formula; space group; case; functional; remark; result; experiment
InTiF4; P-43m, No. 215; -; GGA-PBEsol; -; maximum atom-resolved spin moment 0.783 μ_B; -
CrB-type ZrNi; -; -; PW91; -; "density of electronic states g(E) within roughly 0.2 eV on either side of the Fermi level 0.711 states/eV per atom; average electron speed at the Fermi level 3.060 10⁵ m/s"; -
ordered SnSe0.5S1.5; -; neutral missing S atom (v_S) in a sheet, 36-atom cell, from the pure elements; GGA-PBEsol; doubtful: it includes the strain energy of another functional's geometry; E_form 1.62 eV; -
ordered Hf0.5Ti0.5Ge0.5Si1.5; C2, No. 5; -; MACE-MPA-0 (machine-learned potential); -; V/N 15.5 Å³/atom; -
Ag; -; (0001) slab, about 14 Å thick, with Cu for the outermost Ag; WC; -; density of electronic states g(E) within roughly 0.2 eV on either side of the Fermi level 0.321 states/eV per atom; -
SrHg; -; (110) slab, about 8 Å thick, with Ba for the outermost Sr; GGA-PBEsol; -; density of electronic states g(E) within roughly 0.2 eV on either side of the Fermi level 1.052 states/eV per atom; -
wurtzite AlP; P63mc; (11-20) surface, 7.7 Å film; PBE0@PBE; -; conduction band minimum below the vacuum level 3.43 eV; -
HfAl; -; (11-20) slab, about 8 Å thick, with Mn for the outermost Al; r2SCAN meta-GGA; doubtful; density of electronic states g(E) within roughly 0.2 eV on either side of the Fermi level 0.688 states/eV per atom; -
PtAg3Cu4; R3m, No. 160; (11-20) surface plane, 5.4 Å film; DFT-LDA; -; workfunction 4.62 eV; -
Lu2Si2O7; C2/m, No. 12; (110) surface plane, 10.6 Å film; GGA-PBE; doubtful: it includes the strain energy of another functional's geometry; γ_surf 0.95 J/m²; -
MgScSe2I; I-4m2, No. 119; Mn incorporated on the Sc sublattice (Mn_Sc), 1 in 5; r2SCAN meta-GGA; -; "net magnetic moment of the simulation cell (spin only) 4 μ_B; maximum atom-resolved spin moment 4.190 μ_B"; -
ordered NbSe1.5Te0.5; P3m1, No. 156; under +1% of biaxial strain in the (0001) plane; DFT-LDA; doubtful; density of electronic states g(E) within roughly 0.4 eV on either side of the Fermi level 0.740 states/eV per atom; -
Mg2SSe; R3m; (11-20) surface, 8.3 Å film; GGA-PBE; -; conduction band minimum below the vacuum level 3.34 eV; -
Zr2CN; P4/mmm, No. 123; neutral missing N atom (v_N), 32-atom cell; GGA-PBEsol; -; density of electronic states g(E) within roughly 0.4 eV on either side of the Fermi level 0.248 states/eV per atom; -
Al2B3N5; Cm; -; SCAN; -; "theoretical widest band gap in the vicinity of the Fermi level 3.069 eV; theoretical energy gap between occupied and unoccupied states 3.069 eV"; -
Ag2TlInI4; I422; -; r2SCAN meta-GGA; doubtful: it includes the strain energy of another functional's geometry; formation energy referenced to the I4/mcm phases of AgTlI2 and AgInI2 0.249 meV per atom; -
wurtzite AlSb; -; (11-20) surface plane, 8.7 Å film; HSE06@PBE; -; ionisation energy 5.37 eV; AlSb (phase not stated): ionisation energy = 5.22 eV (photothreshold)
ZrC; -; (001) slab, about 9 Å thick; DFT-LDA; -; workfunction 4.26 eV; -
MoTe2; -; As incorporated on the Te sublattice (As_Te) in a sheet, 7.14% As; r2SCAN meta-GGA; doubtful: the moment doesn't fit the electron count, so bands are partly filled on this k-mesh; "theoretical widest band gap in the vicinity of the Fermi level 1.021 eV; theoretical energy gap between occupied and unoccupied states 0.000 eV"; -
Ta3VO10; Amm2, No. 38; -; GGA-PBE; -; "theoretical widest band gap in the vicinity of the Fermi level 2.017 eV; theoretical energy gap between occupied and unoccupied states 2.017 eV"; -
ordered Ta0.75Nb0.25S2; -; 2D sheet; GGA-PBEsol; doubtful; density of electronic states g(E) within roughly 0.4 eV on either side of the Fermi level 0.599 states/eV per atom; -
Ga5AlP3Sb3; P3m1, No. 156; -; PET-OMat-S (machine-learned potential); -; formation energy -0.22 eV per atom; -
Y4Sb2S3; P-6m2, No. 187; -; r2SCAN meta-GGA; doubtful: differences from other cells or methods may come from unequal k-meshes, smearings or other settings; "G_H 34.10 GPa; modulus of elasticity (Hill average) 86.99 GPa; elastic stiffness constant C11 106.2 GPa; elastic stiffness constant C12 50.32 GPa; elastic stiffness constant C13 36.60 GPa; elastic stiffness constant C33 121.8 GPa"; -
pyrite-type PtSb2; Pa-3, No. 205; neutral antisite Pt on the Sb sublattice (Pt_Sb), 24-atom cell, Sb-rich; GGA-PBE; doubtful: it includes the strain energy of another functional's geometry; E_form 2.78 eV; -